| Crystal | Symmetry | Method | Remark | Formation energy [eV/atom] |
|---|---|---|---|---|
| ZrMoS4 | P-6m2 | rev-vdW-DF2 | - | -1.19 |
| BaSrHgBi2 | #156 | PET-OMAD-S (machine-learned potential) | - | -0.70 |
| CoCu5 | #123 | PBEsol | - | 0.07 |
| B11 ZrAg | - | LDA | - | -0.17 |
| TaTiCN | #160 | SevenNet-l3i5 (machine-learned potential) | - | -1.13 |
| Li6O2ClI | P4/mmm | PBE | - | -1.69 |
| Ga2PAs | Cm | PBE+D4 | doubtful: it includes the strain energy of another functional's geometry | -0.37 |
| CsVMo2O8 | #164 | r2SCAN | - | -2.36 |
| SiGe | #164 | PBEsol | - | 0.03 |
| TaRe3S4Te4 | #160 | PET-MAD-S 1.6 (machine-learned potential) | - | -0.58 |
| CoSi3P3 | #4 | PBE | - | -0.33 |
| InB2Sb3 | #156 | PBE | - | 0.38 |